Q: What does DFT-PBEsol give for Cs3KCu3Ag (No. 25)?
A: The highest Γ-point phonon frequency of the simulation cell is 242.4 cm-1 and the mixing energy relative to Cs4Cu3Ag and K4Cu3Ag in the Pmm2 structure is 8.226 meV atom⁻¹.

Task: estimate the Stillinger-Weber (force field) result for CdHg4Se5 (No. 44).
Answer: minimum optical phonon frequency ω_min at the Γ point (imaginary modes negative) 41.01 cm-1

Q: What does optB88-vdW give for Cd2PtAg (No. 123)?
A: The formation energy from the elements is -0.2 eV per atom.

Q: What does DFT-r2SCAN give for Cu2In2S3Te (No. 5) (shear strain of +3.6% between the [100] and [010] directions) (remark: without LO-TO splitting)?
A: The highest optical phonon frequency at Γ is 305 cm-1.

Task: estimate the DFT (LDA) result for ReSSe (No. 12).
Answer: minimum optical phonon frequency ω_min at the Γ point (imaginary modes negative) -196.4 cm-1

Q: What does DFT-HSE06 give for Ta2PtAl3 (R-3m)?
A: The minimum optical phonon frequency ω_min at the Γ point (imaginary modes negative) is 91.99 cm-1.

Q: What does SevenNet-l3i5 (machine-learned potential) give for Sc3Ir2In3 (No. 189)?
A: The minimum optical phonon frequency ω_min at the Γ point (imaginary modes negative) is 58.50 cm-1.

Task: estimate the DFT-PBEsol result for HgBeZn2S4 (No. 160).
Answer: elastic constant C13 50.40 GPa, elastic constant C33 157.2 GPa, elastic constant C44 26.77 GPa, Poisson's ratio (Hill) 0.323, longitudinal sound speed in the polycrystalline material 4.772 km/s and polycrystalline shear wave velocity 2.439 km/s

Task: estimate the DFT-r2SCAN result for AgCu3Ga2 (No. 156) (same cell size and shape as AgCu3Al2).
Answer: mean nearest-neighbor separation 2.577 angstrom and average distance from the Ga site to its 12 nearest neighbors 2.696 angstrom

Q: What does DFT-HSE06 give for diamond cubic Pb?
A: The electronic density of states near the Fermi level (within about 0.4 eV) is 0.230 states/eV per atom and the highest Γ-point phonon frequency of the simulation cell is 114.9 cm-1.

Q: What does DFT-PBEsol give for Zr4VWN6 (No. 12) (remark: not the ground state; doubtful: the cell and its end members may not have kept one structure)?
A: The mixing energy relative to Zr2VN3 and Zr2WN3 in the Immm structure is -11.19 meV atom⁻¹.

Task: estimate the r2SCAN+D3(BJ)-ATM result for KLaTi2O6 (No. 12).
Answer: total (electronic + ionic) dielectric constant 18